DFT results

When CoCu [Pm-3m, No. 221] is calculated with LDA (remark: doubtful: it includes the strain energy of another functional's geometry), the energy relative to the C2/m structure is 144.3 meV/atom.